{"formula": "amorphous In-Ga-Zn oxide (In:Ga:Zn = 1:1:4)", "case": "Zn atom (neighbours O at 2.02, 2.03, 2.03 and 2.07 Å; nearest metal Zn at 2.88 Å; 1.96 Å from the defect) at an O vacancy (charge +1; the missing O was bonded to 1 Ga and 2 Zn; nearest metals Ga at 1.8 Å, Zn at 2.0 Å, Zn at 2.3 Å, Zn at 3.1 Å and Zn at 3.1 Å)", "xc": "LAK on r2SCAN geometries", "remark": "not checked against measurements; a learned potential made the glass; the isotropic part lacks core polarization; this form is never the stable one in HSE06", "isotropic ⁶⁷Zn hyperfine coupling constant [MHz]": 12.6, "principal ⁶⁷Zn hyperfine coupling constant of smallest magnitude [MHz]": 7.4, "principal ⁶⁷Zn hyperfine coupling constant of intermediate magnitude [MHz]": 11.3, "largest-magnitude principal value of the ⁶⁷Zn hyperfine tensor [MHz]": 18.9}
{"formula": "amorphous Ga-Zn mixed oxide with a molar Ga-to-Zn ratio of 1:1", "case": "Zn atom (neighbours O at 2.02, 2.02, 2.08, 2.10 and 2.12 Å; nearest metal Ga at 2.90 Å; 4.94 Å from the defect) at an O vacancy (charge +1; the missing O was bonded to 2 Ga and 1 Zn; nearest metals Ga at 1.6 Å, Ga at 1.8 Å, Zn at 2.5 Å, Ga at 3.0 Å and Zn at 3.3 Å)", "xc": "LAK on r2SCAN geometries", "remark": "not checked against measurements; a learned potential made the glass; the isotropic part lacks core polarization; this form is never the stable one in HSE06", "isotropic ⁶⁷Zn hyperfine coupling constant [MHz]": 9.0, "principal ⁶⁷Zn hyperfine coupling constant of smallest magnitude [MHz]": 7.9, "principal ⁶⁷Zn hyperfine coupling constant of intermediate magnitude [MHz]": 8.6, "largest-magnitude principal value of the ⁶⁷Zn hyperfine tensor [MHz]": 10.5}
{"formula": "amorphous Ga-Zn mixed oxide with a molar Ga-to-Zn ratio of 1:2", "case": "Zn atom (neighbours O at 1.90, 1.95, 2.11 and 2.36 Å; H at 1.62 Å; nearest metal Zn at 2.83 Å; 1.62 Å from the defect) at interstitial H (charge 0; as H on metal; nearest metals Zn at 1.6 Å, Zn at 1.7 Å, Ga at 2.6 Å, Zn at 2.7 Å and Zn at 2.9 Å)", "xc": "LAK on r2SCAN geometries", "remark": "a learned potential made the glass; the structure isn't a minimum in HSE06; the isotropic part lacks core polarization; this form is never the stable one in HSE06", "isotropic ⁶⁷Zn hyperfine coupling constant [MHz]": 26.7, "principal ⁶⁷Zn hyperfine coupling constant of smallest magnitude [MHz]": 14.4, "principal ⁶⁷Zn hyperfine coupling constant of intermediate magnitude [MHz]": 26.9, "largest-magnitude principal value of the ⁶⁷Zn hyperfine tensor [MHz]": 38.7}
{"formula": "amorphous In-Zn mixed oxide with a molar In-to-Zn ratio of 1:1", "case": "Zn atom (neighbours O at 1.89, 1.96, 2.05 and 2.11 Å; H at 1.77 Å; nearest metal In at 3.01 Å; 1.77 Å from the defect) at an O vacancy holding two H (charge +1; as two H on metals; the missing O was bonded to 2 In and 1 Zn; nearest metals Zn at 1.8 Å, In at 2.1 Å, In at 2.2 Å, In at 3.2 Å and In at 3.4 Å)", "xc": "HSE06 on r2SCAN geometries", "remark": "a learned potential made the glass; the structure isn't a minimum in HSE06; the isotropic part lacks core polarization; this form is never the stable one in HSE06", "isotropic ⁶⁷Zn hyperfine coupling constant [MHz]": -48.4, "principal ⁶⁷Zn hyperfine coupling constant of smallest magnitude [MHz]": -29.9, "principal ⁶⁷Zn hyperfine coupling constant of intermediate magnitude [MHz]": -55.9, "largest-magnitude principal value of the ⁶⁷Zn hyperfine tensor [MHz]": -59.2}
{"formula": "amorphous InGaZnO_x (In/Ga/Zn molar ratio 1/3/6)", "case": "Zn atom (neighbours O at 1.94, 1.95, 1.98 and 2.18 Å; nearest metal Ga at 2.78 Å; 2.96 Å from the defect) at interstitial H (charge 0; as H on metal; nearest metals Zn at 1.8 Å, Ga at 2.8 Å, Zn at 2.9 Å, Zn at 3.0 Å and Zn at 3.2 Å)", "xc": "DFT (r2SCAN)", "remark": "a learned potential made the glass; the structure isn't a minimum in HSE06; the isotropic part lacks core polarization; this form is never the stable one in HSE06", "isotropic ⁶⁷Zn hyperfine coupling constant [MHz]": -5.3, "principal ⁶⁷Zn hyperfine coupling constant of smallest magnitude [MHz]": -5.2, "principal ⁶⁷Zn hyperfine coupling constant of intermediate magnitude [MHz]": -5.3, "largest-magnitude principal value of the ⁶⁷Zn hyperfine tensor [MHz]": -5.3}
{"formula": "amorphous Ga-Zn mixed oxide with a molar Ga-to-Zn ratio of 1:5", "case": "Zn atom (neighbours O at 1.93, 2.05, 2.12 and 2.13 Å; H at 1.70 Å; nearest metal Zn at 3.04 Å; 1.7 Å from the defect) at interstitial H (charge 0; as H on metal; nearest metals Zn at 1.7 Å, Zn at 1.7 Å, Ga at 2.9 Å, Zn at 3.0 Å and Zn at 3.1 Å)", "xc": "LAK on r2SCAN geometries", "remark": "a learned potential made the glass; the structure isn't a minimum in HSE06; the isotropic part lacks core polarization; this form is never the stable one in HSE06", "isotropic ⁶⁷Zn hyperfine coupling constant [MHz]": -33.3, "principal ⁶⁷Zn hyperfine coupling constant of smallest magnitude [MHz]": -14.3, "principal ⁶⁷Zn hyperfine coupling constant of intermediate magnitude [MHz]": -34.2, "largest-magnitude principal value of the ⁶⁷Zn hyperfine tensor [MHz]": -51.5}
{"formula": "InGaZnO4 (amorphous, quench rate = 3 K/ps)", "case": "Zn atom (neighbours O at 1.95, 1.98, 1.98 and 1.99 Å; H at 1.94 Å; nearest metal Ga at 2.95 Å; 1.94 Å from the defect) at interstitial H (charge 0; as H on metal; nearest metals Zn at 1.8 Å, Zn at 1.9 Å, Ga at 2.5 Å, Zn at 2.8 Å and Ga at 3.2 Å)", "xc": "DFT (r2SCAN)", "remark": "a learned potential made the glass; the structure isn't a minimum in HSE06; the isotropic part lacks core polarization; this form is never the stable one in HSE06", "isotropic ⁶⁷Zn hyperfine coupling constant [MHz]": -26.8, "principal ⁶⁷Zn hyperfine coupling constant of smallest magnitude [MHz]": -13.3, "principal ⁶⁷Zn hyperfine coupling constant of intermediate magnitude [MHz]": -29.7, "largest-magnitude principal value of the ⁶⁷Zn hyperfine tensor [MHz]": -37.5}
{"formula": "amorphous InGaZnO_x (In/Ga/Zn molar ratio 2/1/2)", "case": "Zn atom (neighbours O at 1.97, 1.99 and 1.99 Å; H at 1.86 Å; nearest metal Ga at 2.57 Å; 1.86 Å from the defect) at an O vacancy holding one H (charge 0; as H on metal; the missing O was bonded to 2 In and 2 Zn; nearest metals Zn at 1.9 Å, In at 2.1 Å, In at 2.3 Å, Zn at 2.4 Å and Ga at 2.7 Å)", "xc": "LAK on r2SCAN geometries", "remark": "not checked against measurements; a learned potential made the glass; it may ionize in a larger cell; the isotropic part lacks core polarization; this form is never the stable one in HSE06", "isotropic ⁶⁷Zn hyperfine coupling constant [MHz]": 21.1, "principal ⁶⁷Zn hyperfine coupling constant of smallest magnitude [MHz]": 10.1, "principal ⁶⁷Zn hyperfine coupling constant of intermediate magnitude [MHz]": 17.0, "largest-magnitude principal value of the ⁶⁷Zn hyperfine tensor [MHz]": 36.2}
{"formula": "amorphous InGaZnO_x (In/Ga/Zn molar ratio 5/1/6)", "case": "Zn atom (neighbours O at 1.95, 1.99, 2.04 and 2.44 Å; nearest metal Zn at 2.97 Å; 1.84 Å from the defect) at an O vacancy (charge +1; the missing O was bonded to 4 Zn; nearest metals Zn at 1.8 Å, Zn at 1.8 Å, Zn at 1.9 Å, Zn at 2.1 Å and Ga at 3.4 Å)", "xc": "LAK on r2SCAN geometries", "remark": "not checked against measurements; a learned potential made the glass; it may ionize in a larger cell; the isotropic part lacks core polarization; this form is never the stable one in HSE06", "isotropic ⁶⁷Zn hyperfine coupling constant [MHz]": 137, "principal ⁶⁷Zn hyperfine coupling constant of smallest magnitude [MHz]": 129, "principal ⁶⁷Zn hyperfine coupling constant of intermediate magnitude [MHz]": 130, "largest-magnitude principal value of the ⁶⁷Zn hyperfine tensor [MHz]": 151}
{"formula": "amorphous In-Ga-Zn oxide (In:Ga:Zn = 1:3:2)", "case": "Zn atom (neighbours O at 1.90, 1.95 and 2.09 Å; nearest metal Zn at 2.82 Å; 1.38 Å from the defect) at an O vacancy holding one H (charge 0; as H on metal; the missing O was bonded to 1 Ga and 3 Zn; nearest metals Zn at 1.4 Å, Ga at 1.8 Å, Ga at 3.2 Å, Zn at 3.4 Å and Ga at 3.6 Å)", "xc": "LAK on r2SCAN geometries", "remark": "not checked against measurements; a learned potential made the glass; the isotropic part lacks core polarization; this form is never the stable one in HSE06", "isotropic ⁶⁷Zn hyperfine coupling constant [MHz]": 136, "principal ⁶⁷Zn hyperfine coupling constant of smallest magnitude [MHz]": 128, "principal ⁶⁷Zn hyperfine coupling constant of intermediate magnitude [MHz]": 130, "largest-magnitude principal value of the ⁶⁷Zn hyperfine tensor [MHz]": 151}
{"formula": "amorphous InGaZnO_x (In/Ga/Zn molar ratio 3/1/2)", "case": "Zn atom (neighbours O at 1.95, 1.97, 2.06 and 2.10 Å; nearest metal In at 2.94 Å; 4.24 Å from the defect) at interstitial H (charge 0; as H on metal; nearest metals Zn at 1.8 Å, In at 2.3 Å, In at 2.8 Å, Zn at 3.0 Å and Ga at 3.1 Å)", "xc": "HSE06 on r2SCAN geometries", "remark": "a learned potential made the glass; the structure isn't a minimum in HSE06; the isotropic part lacks core polarization; this form is never the stable one in HSE06", "isotropic ⁶⁷Zn hyperfine coupling constant [MHz]": 7.1, "principal ⁶⁷Zn hyperfine coupling constant of smallest magnitude [MHz]": 6.3, "principal ⁶⁷Zn hyperfine coupling constant of intermediate magnitude [MHz]": 6.5, "largest-magnitude principal value of the ⁶⁷Zn hyperfine tensor [MHz]": 8.5}
{"formula": "amorphous InGaZnO_x (In/Ga/Zn molar ratio 2/1/1)", "case": "Zn atom (neighbours O at 1.95, 1.95 and 2.14 Å; nearest metal In at 2.77 Å; 1.69 Å from the defect) with the most spin in its sphere at an O vacancy (charge +1; the missing O was bonded to 1 In, 1 Ga and 1 Zn; nearest metals Zn at 1.7 Å, Ga at 2.0 Å, In at 2.2 Å, Ga at 2.8 Å and Zn at 3.5 Å)", "xc": "HSE06 on r2SCAN geometries", "remark": "not checked against measurements; a learned potential made the glass; it may ionize in a larger cell; the isotropic part lacks core polarization; this form is never the stable one in HSE06", "isotropic ⁶⁷Zn hyperfine coupling constant [MHz]": 473, "principal ⁶⁷Zn hyperfine coupling constant of smallest magnitude [MHz]": 461, "principal ⁶⁷Zn hyperfine coupling constant of intermediate magnitude [MHz]": 462, "largest-magnitude principal value of the ⁶⁷Zn hyperfine tensor [MHz]": 497}
{"formula": "amorphous In-Zn oxide (In:Zn = 1:5)", "case": "Zn atom (neighbours O at 1.95, 2.00, 2.02 and 2.02 Å; nearest metal Zn at 2.74 Å; 2.42 Å from the defect) at interstitial H (charge 0; as H on metal; nearest metals Zn at 1.7 Å, Zn at 1.7 Å, Zn at 2.4 Å, Zn at 2.7 Å and Zn at 2.8 Å)", "xc": "DFT (r2SCAN)", "remark": "a learned potential made the glass; the isotropic part lacks core polarization; this form is never the stable one in HSE06", "isotropic ⁶⁷Zn hyperfine coupling constant [MHz]": -8.1, "principal ⁶⁷Zn hyperfine coupling constant of smallest magnitude [MHz]": -7.6, "principal ⁶⁷Zn hyperfine coupling constant of intermediate magnitude [MHz]": -8.2, "largest-magnitude principal value of the ⁶⁷Zn hyperfine tensor [MHz]": -8.5}
{"formula": "amorphous InGaZnO_x (In/Ga/Zn molar ratio 3/2/1)", "case": "Zn atom (neighbours O at 2.03, 2.04, 2.11, 2.20 and 2.35 Å; H at 1.77 Å; nearest metal Zn at 2.84 Å; 1.77 Å from the defect) at an O vacancy holding one H (charge 0; as H on metal; the missing O was bonded to 1 In, 2 Ga and 1 Zn; nearest metals In at 1.8 Å, Ga at 2.0 Å, Zn at 2.2 Å, Ga at 2.5 Å and Ga at 3.5 Å)", "xc": "HSE06 on r2SCAN geometries", "remark": "not checked against measurements; a learned potential made the glass; it may ionize in a larger cell; the isotropic part lacks core polarization; this form is never the stable one in HSE06", "isotropic ⁶⁷Zn hyperfine coupling constant [MHz]": 86.3, "principal ⁶⁷Zn hyperfine coupling constant of smallest magnitude [MHz]": 79.8, "principal ⁶⁷Zn hyperfine coupling constant of intermediate magnitude [MHz]": 81.0, "largest-magnitude principal value of the ⁶⁷Zn hyperfine tensor [MHz]": 98.1}
{"formula": "amorphous In-Zn mixed oxide with a molar In-to-Zn ratio of 1:3", "case": "metal with the most spin at interstitial H (charge 0; with a neutral H atom or a hole on O)", "xc": "HSE06 on r2SCAN geometries", "remark": "a learned potential made the glass; the isotropic part lacks core polarization; such forms are almost never the stable ones; some sites aren't minima in HSE06; most sites ionize in HSE06", "isotropic ⁶⁷Zn hyperfine coupling (mean over 11 sites where that is Zn) [MHz]": -36.0, "isotropic ⁶⁷Zn hyperfine coupling (lowest of 11 sites where that is Zn) [MHz]": -91.0, "isotropic ⁶⁷Zn hyperfine coupling (highest of 11 sites where that is Zn) [MHz]": 33.0, "scatter (1σ) of the isotropic ⁶⁷Zn hyperfine coupling (over 11 sites where that is Zn) [MHz]": 32}
{"formula": "amorphous InGaZnO_x (In/Ga/Zn molar ratio 2/3/1)", "case": "Zn atom (neighbours O at 2.01, 2.03, 2.06 and 2.07 Å; H at 1.92 Å; nearest metal In at 3.19 Å; 1.92 Å from the defect) at an O vacancy holding one H (charge 0; as H on metal; the missing O was bonded to 1 In, 1 Ga and 1 Zn; nearest metals In at 1.9 Å, Zn at 2.1 Å, Ga at 2.3 Å, In at 3.3 Å and In at 3.4 Å)", "xc": "LAK on r2SCAN geometries", "remark": "not checked against measurements; a learned potential made the glass; it may ionize in a larger cell; the isotropic part lacks core polarization; this form is never the stable one in HSE06", "isotropic ⁶⁷Zn hyperfine coupling constant [MHz]": 20.9, "principal ⁶⁷Zn hyperfine coupling constant of smallest magnitude [MHz]": 18.0, "principal ⁶⁷Zn hyperfine coupling constant of intermediate magnitude [MHz]": 19.5, "largest-magnitude principal value of the ⁶⁷Zn hyperfine tensor [MHz]": 25.3}
{"formula": "amorphous InGaZnO_x (In/Ga/Zn molar ratio 1/1/2)", "case": "Zn atom (neighbours O at 1.96, 1.98, 1.99 and 2.07 Å; nearest metal In at 2.98 Å; 2.23 Å from the defect) at an O vacancy (charge +1; the missing O was bonded to 1 Ga and 3 Zn; nearest metals Ga at 1.8 Å, Zn at 2.1 Å, Zn at 2.2 Å, Zn at 2.2 Å and In at 2.9 Å)", "xc": "DFT (r2SCAN)", "remark": "not checked against measurements; a learned potential made the glass; it may ionize in a larger cell; the isotropic part lacks core polarization; this form is never the stable one in HSE06", "isotropic ⁶⁷Zn hyperfine coupling constant [MHz]": 21.1, "principal ⁶⁷Zn hyperfine coupling constant of smallest magnitude [MHz]": 18.5, "principal ⁶⁷Zn hyperfine coupling constant of intermediate magnitude [MHz]": 20.3, "largest-magnitude principal value of the ⁶⁷Zn hyperfine tensor [MHz]": 24.6}
{"formula": "amorphous Ga-Zn mixed oxide with a molar Ga-to-Zn ratio of 2:1", "case": "Zn atom (neighbours O at 1.94, 2.02 and 2.02 Å; H at 1.80 Å; nearest metal Ga at 2.78 Å; 1.8 Å from the defect) at an O vacancy holding one H (charge 0; as H on metal; the missing O was bonded to 2 Ga and 1 Zn; nearest metals Ga at 1.7 Å, Ga at 2.1 Å, Zn at 2.2 Å, Ga at 3.1 Å and Ga at 3.3 Å)", "xc": "DFT (r2SCAN)", "remark": "not checked against measurements; a learned potential made the glass; it may ionize in a larger cell; the isotropic part lacks core polarization; this form is never the stable one in HSE06", "isotropic ⁶⁷Zn hyperfine coupling constant [MHz]": 48.6, "principal ⁶⁷Zn hyperfine coupling constant of smallest magnitude [MHz]": 46.4, "principal ⁶⁷Zn hyperfine coupling constant of intermediate magnitude [MHz]": 47.2, "largest-magnitude principal value of the ⁶⁷Zn hyperfine tensor [MHz]": 52.1}
{"formula": "amorphous InGaZnO_x (In/Ga/Zn molar ratio 1/2/1)", "case": "Zn atom (neighbours O at 1.93, 1.98, 2.02 and 2.04 Å; nearest metal Ga at 2.82 Å; 3.84 Å from the defect) at an O vacancy (charge +1; the missing O was bonded to 1 In and 2 Ga; nearest metals Ga at 1.6 Å, Ga at 2.8 Å, In at 2.8 Å, In at 2.9 Å and Zn at 3.2 Å)", "xc": "DFT (r2SCAN)", "remark": "not checked against measurements; a learned potential made the glass; the isotropic part lacks core polarization; this form is never the stable one in HSE06", "isotropic ⁶⁷Zn hyperfine coupling constant [MHz]": 13.9, "principal ⁶⁷Zn hyperfine coupling constant of smallest magnitude [MHz]": 13.3, "principal ⁶⁷Zn hyperfine coupling constant of intermediate magnitude [MHz]": 14.1, "largest-magnitude principal value of the ⁶⁷Zn hyperfine tensor [MHz]": 14.2}
{"formula": "amorphous In-Zn mixed oxide with a molar In-to-Zn ratio of 2:1", "case": "Zn atom (neighbours O at 1.96, 2.02, 2.02 and 2.20 Å; nearest metal Zn at 2.81 Å; 2.32 Å from the defect) at an O vacancy (charge +1; the missing O was bonded to 2 In and 2 Zn; nearest metals In at 1.8 Å, Zn at 2.3 Å, Zn at 2.6 Å, In at 2.6 Å and Zn at 3.3 Å)", "xc": "LAK on r2SCAN geometries", "remark": "not checked against measurements; a learned potential made the glass; it may ionize in a larger cell; the isotropic part lacks core polarization; this form is never the stable one in HSE06", "isotropic ⁶⁷Zn hyperfine coupling constant [MHz]": -4.6, "principal ⁶⁷Zn hyperfine coupling constant of smallest magnitude [MHz]": -6.1, "principal ⁶⁷Zn hyperfine coupling constant of intermediate magnitude [MHz]": 6.2, "largest-magnitude principal value of the ⁶⁷Zn hyperfine tensor [MHz]": -13.8}